Simulation summary

(10-10) ε-tantalum nitride surface in P-62m, 6.0 Å thick film by PBE -> work function 3.70 eV; vs observed: TaN (phase not stated): work function 4.3 eV (film, approximate, gate metal)
GeBi2Te4, neutral germanium vacancy in a sheet, +1% in-plane biaxial strain, 28-atom supercell by r2SCAN -> work function 5.39 eV
(110) TiWGe2Si2 surface in F222, 6.2 Å thick film by PBEsol -> work function 4.43 eV
(010) AgSe surface in C2/c, 8.2 Å thick film by LDA -> work function 5.24 eV